Calculated properties

| crystal | case | functional | remark | initial-state Hf 4f CLS vs. the mean line of the defect-free a-HfO2 interior [eV] | final-state contribution to the Hf 4f core-level shift relative to the mean line inside defect-free amorphous HfO2 [eV] |
|---|---|---|---|---|---|
| amorphous HfO2 on an amorphous In2O3 substrate | Hf atom (bonded to 6 O at 2.03 to 2.36 Å; 3.1 Å from the defect's centre; 0.5 Å into the amorphous HfO2 from the interface) at an O vacancy with added N (charge +4; spin moment 1 μB; 0.3 Å into the amorphous In2O3 from the interface) in a stack | PBEsol ΔSCF on HSE06 geometries | atoms' shifts narrowly missed their lab check; one small model of the interface; includes a wider rearrangement of the stack; atoms move off their sites; the frozen core made Hf's shifts 21% too large in test molecules | 0.57 | -0.10 |